Computed values

Q: What does GGA-PBEsol give for ZnGaNO (Pmc21)?
A: The calculated bandgap is 1.20 eV.